Simulation summary

Crystal & Case & Functional & Remark & Result \\
\hline
Si–C bond cleavage of SiF$_{3}$–CH$_{2}$SiH$_{3}$, a SiC/SiCO cluster model, by two HF in aqueous solution & with 3 extra water molecules treated explicitly, 1 mol L⁻¹ preassembled etchant, via an associative pathway & LC-ωPBE-D3(BJ)/SMD//B3LYP-D4 & this method missed its lab check & Gibbs free energy of the reactant complex relative to the separated reactants at 25 °C 28.7 kJ/mol; ΔG$_{TS1}$ referenced to the separate reactants (Si–F bond making and H transfer, T = 25 °C) 45.4 kJ/mol; G$_{rel}$ of the intermediate (adduct, 25 °C, separated reactants as reference) 33.8 kJ/mol; relative free energy of the second TS (reference: separated reactants), Si–F bond forming and Si–C bond breaking with transfer of H, 25 °C 142.7 kJ/mol; Gibbs free energy of the product complex relative to the separated reactants at 25 °C -75.4 kJ/mol \\
the aqueous cleavage of the Sn-O bond of Sn(OH)-OSnOH (a cluster model of SnO) by HF2⁻ & 3 further explicit waters, etchant at 1 mol/L, a path on which the metal first binds the new group & LC-ωPBE-D3(BJ)/SMD//B3LYP-D4 & this method missed its lab check; includes the metal's uptake of water; the metal may hold too few waters; forms with a further bridge, which can be much lower, were left out & Gibbs free energy of the reactant complex relative to the separated reactants at 25 °C -70.2 kJ/mol; ΔG$_{TS1}$ referenced to the separate reactants (Sn–F bond making and H transfer, T = 25 °C) -63.8 kJ/mol; free energy of intermediate 1 (bond not yet cleaved, new ligand other than water bound to the metal) at 25 °C with respect to the separated reactants -93.5 kJ/mol; ΔG of TS2 relative to the separated reactants (Sn–F formation and Sn–O cleavage, 25 °C) -76.6 kJ/mol; Gibbs energy of the 2nd intermediate with respect to the infinitely separated reactants at 25 °C (bond retained, new group other than water coordinated to the metal) -108.1 kJ/mol; Gibbs free energy of the product complex relative to the separated reactants at 25 °C -91.1 kJ/mol \\